Calculations on a Zn atom (bonded to 3 O; 2.33 Å from the defect) at interstitial H (charge -1; as a hydroxyl; nearest metals Zn at 2.3 Å, Zn at 2.6 Å, In at 2.9 Å, In at 3.0 Å and In at 3.3 Å) in a-InGaZnO4 at a low density of 5.24 g/cm³ with r2SCAN (remark: not checked against measurements; a learned potential made the glass; metals trap two of the electrons, and in HSE06 such forms are almost never as stable as charge +1; without the cell's charged background, about 0.2 eV higher per unit of positive charge; with the core hole its sign may differ) yield an initial-state Zn 1s core-level binding energy shift relative to the Zn average in the defect-free film of 0.78 eV and a defect-induced initial-state shift in the Zn 1s binding energy of the same atom of -0.03 eV.
Calculations on the boron–boron complex (BSi–BSi) in alpha-quartz silica in P3221, no. 154 (charge -1, spin 1/2, about C1 symmetry, nucleus: B with 4 O at 1.43 to 1.59 Å, part of the defect, 1.59 Å from the atom with the most spin) with HSE06 (remark: in a test radical the isotropic part was over 25% off the all-electron value) yield an isotropic component of the boron-11 hyperfine interaction of -15.8 MHz and a ¹¹B anisotropic hyperfine constant b (A∥ = a + 2b) of 3.27 MHz.
With rev-vdW-DF2, we obtain for Zn(C2H5)(acac)(a) → Zn(C2H5)(a) + acac(a) on copper(111) (acac: acetylacetonate) a dTS(Zn-O), breaking bond of 2.46 angstrom, an abs(ν_imag) at the TS, rigid slab of 47 cm^-1, a net QTAIM charge on the adsorbate in the transition state of -0.38 e and a zero-point energy correction to the forward activation energy of -0.01 eV.
Calculations on Hf on In's site in bixbyite In2O3 in Ia-3 (C2-symmetric In site, charge +1, no free-carrier scattering, 1e20 defects/cm³) with HSE06 (partly with r2SCAN force constants) + T-matrix and Boltzmann transport (remark: the same calculation in r2SCAN missed its lab check on dopants that give free carriers; the defect's scattering is probably a little low) yield a κ_lat at 300 K with boundary scattering (L = 20 nm) of 3.68 W/m-K, a κ_lat at 300 K with boundary scattering (L = 100 nm) of 6.02 W/m-K and a κ_lat at 300 K with boundary scattering (L = 1000 nm) of 9.92 W/m-K.
With HSE06, we obtain for the vacancy–yttrium complex (VGa–YGa) in zincblende gallium arsenide (in the lowest-energy configuration along its migration path) (remark: the same calculation in r2SCAN missed its lab check) a relaxation volume ΔV_rel of the -3 charge state, Fermi energy at the valence band edge of 1.1 Å^3 and a relaxation volume for q = -3, EF at the CBM of -55.2 Å^3.
Calculations on Si substituting for Ti in amorphous Ti38B25N37 (averaged over sites) with RPBE on r2SCAN geometries (remark: not checked against measurements; a learned potential made the glass; some hops don't start from their lowest state; sites were chosen for an easy hop of the host's atom) yield a solute–vacancy binding energy for an adjacent Ti vacancy (positive = attraction) of 0.34 eV, a migration barrier into a neighboring Ti vacancy of 0.94 eV and an Ea(vacancy hop) − Ea(Ti self-hop), from barrier difference minus vacancy binding of -0.56 eV.
Calculations on H2 adsorbed on Mo(111) with rev-vdW-DF2 yield a minimum adsorbate–surface H–Mo distance of 1.97 angstrom and an internal H-H bond length of the adsorbate of 0.85 angstrom.
With PBE0-D3(BJ)//ωB97X-D3(BJ), we obtain for the gas-phase ion-pair dissociation e⁻ + TiOI2 → TiOI⁺ + I⁻ + e⁻ (remark: not checked against measurements) a 0 K thermochemical threshold energy of 7.97 eV.
With r2SCAN ΔSCF on r2SCAN+rVV10 geometries, we obtain for a Cl atom (bonded to 3 Ru of the surface) of the adsorbed product of the step HfCl4 → HfCl3* + Cl* on Ru(0001), with a quarter layer of O in hcp hollows (2×2) (coverage 0.99 per nm²) (remark: its lab check passed, but had no case like this; the product may have lower forms) a Cl 2p3/2 core-level binding energy (CLBE, Fermi-level reference, aligned to one measured peak) of 198.47 eV.
Calculations on the reaction Al(EtCp)(CH3)* → Al(EtCp)* + CH3* on Al/Ni-terminated NiAl(110) with RPBE//rev-vdW-DF2 yield an energy barrier for the surface reaction from the adsorbed initial state of 0.26 eV.
Calculations on Si(100)-(2×1):H (one H on each dimer atom) with 6.8 H per nm² replaced by F (A = 1.18 nm² per surface cell) with r2SCAN+rVV10 (remark: this method missed its lab check on level shifts) yield a valence band edge of the top half of the slab, referenced to the vacuum level of -6.71 eV and a LUMO level of the upper half of the slab relative to vacuum of -5.48 eV.
Calculations on a Ga atom (neighbours O at 1.84, 1.93, 1.93, 1.94 and 2.15 Å; nearest metal Ga at 2.87 Å; 2.54 Å from the defect) at interstitial H (charge 0; as H on metal; nearest metals Zn at 1.8 Å, Zn at 2.3 Å, Ga at 2.5 Å, Ga at 2.9 Å and Ga at 3.1 Å) in a-GaZnO (Ga:Zn = 5:1) with LAK on r2SCAN geometries (remark: a learned potential made the glass; this form is never the stable one in HSE06) yield a local s spin magnetization inside the PAW sphere of -0.002 electrons, a p-orbital spin population in the atom's PAW sphere of -0.003 electrons and a d spin density integrated over the atom's PAW sphere of 0.000 electrons.
With LAK ΔSCF on r2SCAN geometries, we obtain for an O atom (bonded to 3 Hf at 2.04 to 2.23 Å; 5.2 Å into the amorphous HfO2 from the electrode's outer plane) in a stack of amorphous HfO2 between Ru(0001) electrodes (remark: atoms' shifts narrowly missed their lab check; one small model of the interface; the stack has a lower, rebuilt form; the shift's zero is unsure by a few tenths of an eV) a ΔEB(O 1s) relative to the a-HfO2 average taken 3–5.5 Å from the metal electrode of -0.28 eV.
With rev-vdW-DF2, we obtain for cyclo[CH2CH2CH2CH2CH] adsorbed on Sc/Si-terminated ScSi(010) (axes c < a < b) (remark: the program warned about an electronic state) a minimum adsorbate–surface C–Sc distance of 2.43 angstrom, a minimum adsorbate–surface H–Sc distance of 2.14 angstrom and a longest C-C bond length in the adsorbate of 1.55 angstrom.
Calculations on thermal atomic layer deposition of MoSi2 on Si-terminated tetragonal MoSi2(112) using Mo((CH3)3CN)2(N(CH3)2)2 followed by SiH3Cl (doses: 10 Pa for 2 s then 100 Pa for 10 s, with 5 s purges) with a mean-field microkinetic model on r2SCAN+rVV10//rev-vdW-DF2 (worse than guessing on published processes) (remark: this model missed its lab check; growth from the precursor alone may be false; the model has no sink for the precursor's carbon, so any that stays limits growth; saturation is unsure, as dense layers rebuild the surface; no growth of MoSi2, with solid Si3N4 favoured; that may be false, as this functional puts deposition too far uphill; not yet steady) yield a net growth per cycle (GPC) of Mo at 200 °C of 0.0069 atoms/nm² and a net growth per cycle (GPC) of Si at 200 °C of 0.014 atoms/nm².
Calculations on the reaction Ni(C2H5)* + Cl* + C2H6(g) → Ni(C2H5)2* + HCl(g) at a top Ni atom (originally bonded to 5 Cl) on NiCl2(10-14) (1.44 nm² cell) with RPBE//r2SCAN+rVV10 (remark: not checked against measurements; another spin state is close in energy; includes a rearrangement of the surface; its electronic state is in doubt) yield a reaction energy for uptake of the ligand of 1.08 eV.
Calculations on Mn on Si's site in 4H-SiC in P63mc (4H polytype, charge +1, spin 1, on the hexagonal site of Si, about C3v symmetry, nucleus: C with 4 Si at 1.87 to 1.90 Å, 3.61 Å from the atom with the most spin, mean of 3 alike) with r2SCAN on HSE06 geometries (remark: may be spin-contaminated) yield a Voronoi spin population of the atom of 0.000 electrons.
With r2SCAN+rVV10, we obtain for the reaction Si-CH3 + CH3OH → Si-OCH3 + CH4 of one molecule with one Si-CH3 bond in hydrogenated amorphous silicon carbonitride (SiCN:H) with 39% H (modelled as Si36N22C28H54) (at one 1.86 Å bond picked as typical, with the attacked Si bonded to 3 N and 1 C, and the leaving C to 3 H and 1 Si at angles of 109°, 112° and 113° to the bond, with the molecule beside it, before it reacts) (remark: the glass is a bond-switching model) a net Bader charge of the silicon atom under attack of 3.03 e, a net Bader charge on the departing C of -0.72 e, an AIM charge on the oxygen atom from the reactant molecule of -1.19 e and a net Bader charge on the transferring H of 0.61 e.
Calculations on a nitrogen-on-aluminum antisite defect (NAl) in wurtzite aluminum nitride (charge -2, spin 1, about Cs symmetry, nucleus: Al with 4 N at 1.88 to 1.89 Å, 4.47 Å from the atom with the most spin, mean of 2 alike) with PBEsol on HSE06 geometries (remark: the isotropic part lacks core polarization) yield a ²⁷Al Fermi contact coupling A_iso of 3.33 MHz and a ²⁷Al dipolar hyperfine coupling b (A∥ = a_iso + 2b) of 0.40 MHz.
Calculations on gaseous c-C2H4O (name: ethylene oxide) with binary-encounter-Bethe (BEB) theory on Hartree-Fock orbitals with an ωB97M-V threshold (remark: not checked against measurements) yield an electron-impact TICS at 100 eV of 6.54 Å², an electron-impact TICS at 200 eV of 5.38 Å², an electron-impact TICS at 500 eV of 3.24 Å² and an electron-impact TICS at 1000 eV of 1.99 Å².
Calculations on SiH4* → SiH3* + H* on Si-terminated TiSi(210) (b < c < a) with optB88-vdW//rev-vdW-DF2 (remark: the same calculation in rev-vdW-DF2 missed its lab check) yield an energy barrier for the surface reaction from the adsorbed initial state of 0.30 eV and a saddle-point energy with respect to the gaseous reactant of -0.74 eV.
Calculations on the initial uptake of MoOCl4 with no inhibitor on bare Mo(110) versus bare amorphous Al2O3 (precursor at 10 Pa) with transition-state theory on optB88-vdW//r2SCAN+rVV10 (no better than guessing on published processes) (remark: r2SCAN+rVV10 missed its lab check on sticking probabilities; first steps on ideal surfaces, not a film's selectivity; one patch of a glass that a learned potential made; this approach missed its lab check on selectivity; uptake on Mo(110) may be too high) yield a log10 of the uptake rate on Mo(110) over that on bare Al2O3 (250 °C) of 0.0, a log10 of the uptake rate on Mo(110) over that on bare Al2O3 (400 °C) of 0.0 and a log10 of the uptake rate on Mo(110) over that on bare Al2O3 (550 °C) of 0.1.
With r2SCAN, we obtain for the phosphorus–carbon complex (PSi–CSi) in β-silicon nitride (charge -3, C1 symmetry, local vibrational mode: the 5th highest of 5 found about its light atoms, in a phonon gap) (remark: its lab check passed, but had no case like this; the defect has a further local mode, which wasn't calculated; further local modes may be missing; may lie within the host's longitudinal optical band) a harmonic vibrational frequency shift on substituting ¹³C for the defect's ¹²C of -3.9 cm^-1.
With r2SCAN, we obtain for an In atom (neighbours O at 2.02, 2.08, 2.08, 2.11 and 2.31 Å; nearest metal Ga at 3.05 Å; 4.03 Å from the defect) at an O vacancy (charge +1; the missing O was bonded to 2 In, 1 Ga and 1 Zn; nearest metals Ga at 1.6 Å, In at 2.2 Å, In at 2.3 Å, Zn at 2.6 Å and Ga at 3.2 Å) in amorphous phase of In-Ga-Zn-O with 3:1:1 cation stoichiometry (remark: not checked against measurements; a learned potential made the glass; the structure isn't a minimum in HSE06; it may ionize in a larger cell; this method's Ga and In couplings were 30 to 70% too small in two measured radicals; the isotropic part lacks core polarization; this form is never the stable one in HSE06) an A_iso(¹¹⁵In) of 79.2 MHz, a principal hyperfine parameter Aii of ¹¹⁵In (smallest in magnitude) of 78.1 MHz, an intermediate-magnitude principal value of the ¹¹⁵In hyperfine tensor of 79.0 MHz and a ¹¹⁵In HFCC (largest-magnitude principal component) of 80.4 MHz.